We ran r²SCAN on Ni2InSbO6 (space group R3) and found that its total magnetic moment per atom is 0.00 μ_B/atom. When NiSc$_{2}$Si$_{3}$ (space group Pmmn) is calculated with r²SCAN, the total magnetic moment per atom is 0.00 μ_B/atom. When As$_{3}$Ca$_{2}$Pd$_{4}$ (space group I$\bar{4}$m2) is calculated with r²SCAN, the total magnetic moment per atom is 0.00 μ_B/atom. When Ir$_{2}$SiZr (space group Cmcm) is calculated with r²SCAN, the total magnetic moment per atom is 0.00 μ_B/atom. We ran r²SCAN on HfTa5N6 (space group P-62m) and found that its total magnetic moment per atom is 0.00 μ_B/atom. We ran r2SCAN+rVV10 on AlB$_{2}$ (space group P6/mmm) and found that its total magnetic moment per atom is 0.00 μ_B/atom. When CGeTi$_{2}$ MAX phase is calculated with r2SCAN+rVV10, the total magnetic moment per atom is 0.00 μ_B/atom. We ran r²SCAN on Cu$_{8}$Ho$_{8}$NiPb$_{7}$ (space group Fmm2) (remark: 4f moments left out) and found that its total magnetic moment per atom is 0.00 μ_B/atom. When Hg$_{3}$I$_{4}$Te (space group Cc) is calculated with r2SCAN+rVV10, the total magnetic moment per atom is 0.00 μ_B/atom. We ran r2SCAN+rVV10 on CuS$_{4}$V$_{2}$ (space group P3m1) and found that its total magnetic moment per atom is 0.00 μ_B/atom. When Cd$_{8}$Hg$_{3}$RuTe$_{12}$ (space group P1) is calculated with r2SCAN+rVV10, the total magnetic moment per atom is 0.08 μ_B/atom. We ran r²SCAN on Co$_{2}$SnV (space group Fm$\bar{3}$m) and found that its total magnetic moment per atom is 0.75 μ_B/atom. In experiments on it, the saturation moment per atom is 0.302 μB (L2_1 Heusler). We ran PBE0 on Tl4Si5O12 (space group C2/c) and found that its total magnetic moment per atom is 0.00 μ_B/atom. We ran HSE06+D3 on Sb$_{2}$Te$_{3}$ (space group Pnma) and found that its total magnetic moment per atom is 0.00 μ_B/atom. When CsO$_{8}$Sn$_{4}$ (space group I4/m) is calculated with r²SCAN, the total magnetic moment per atom is 0.00 μ_B/atom. We ran r²SCAN on Y2AgS (space group Cmcm) and found that its total magnetic moment per atom is 0.00 μ_B/atom. We ran r²SCAN on GeTa (space group Immm) and found that its total magnetic moment per atom is 0.00 μ_B/atom. We ran r2SCAN+U on Cr$_{8}$F$_{48}$ScTi$_{7}$ (space group P$\bar{1}$) (remark: the magnetic order is undecided) and found that its total magnetic moment per atom is 0.08 μ_B/atom. We ran r²SCAN on GdMo$_{2}$O$_{8}$Rb (space group Pbcn) (remark: the magnetic order is undecided) and found that its total magnetic moment per atom is 0.00 μ_B/atom. We ran r2SCANh on GeMg$_{15}$S$_{8}$Se$_{16}$Zn$_{8}$ (space group P1) and found that its total magnetic moment per atom is 0.00 μ_B/atom. When Pd$_{2}$SiSr$_{2}$ (space group C2/c) is calculated with r2SCAN+rVV10, the total magnetic moment per atom is 0.00 μ_B/atom. When Be$_{3}$Co$_{4}$V (space group Im$\bar{3}$m) is calculated with r²SCAN, the total magnetic moment per atom is 0.00 μ_B/atom. We ran r²SCAN on Rh$_{2}$Y$_{2}$Zn (space group Immm) and found that its total magnetic moment per atom is 0.00 μ_B/atom. When Mg$_{4}$Mo$_{2}$O$_{9}$ (space group C2/c) is calculated with r2SCAN+U, the total magnetic moment per atom is 0.13 μ_B/atom. When LuSc(BO3)2 (space group R-3) is calculated with r²SCAN, the total magnetic moment per atom is 0.00 μ_B/atom. When Al$_{3}$Er$_{2}$Pd (space group P6$_{3}$/mmc) is calculated with r²SCAN (remark: 4f moments left out), the total magnetic moment per atom is 0.00 μ_B/atom. When BaCoO$_{4}$Si (space group P6$_{3}$) is calculated with r²SCAN (remark: the magnetic order is undecided), the total magnetic moment per atom is 0.00 μ_B/atom. When B$_{2}$Mo$_{5}$Si (T2) is calculated with r²SCAN, the total magnetic moment per atom is 0.00 μ_B/atom. When As$_{32}$Be$_{16}$Ge$_{7}$RuSn$_{8}$ (space group P$\bar{4}$) is calculated with r²SCAN, the total magnetic moment per atom is 0.00 μ_B/atom. When O$_{2}$Sn$_{3}$Sr$_{9}$ (space group P4/mmm) is calculated with r2SCAN+rVV10, the total magnetic moment per atom is 0.00 μ_B/atom. We ran r2SCAN+U+rVV10 on PdSn3O8 (space group R-3m) and found that its total magnetic moment per atom is 0.00 μ_B/atom. We ran r²SCAN on AgO$_{2}$Sr (space group C2/m) and found that its total magnetic moment per atom is 0.00 μ_B/atom.